Computed values

compound, space group, theory, mean net atomic charge of Cu from Bader analysis [e], mean net atomic charge of Hg from Bader analysis [e], mean net atomic charge of Si from Bader analysis [e], mean net atomic charge of S from Bader analysis [e]
Cu2HgSiS4, I-42m, r2SCAN, 0.54, 0.61, 2.62, -1.08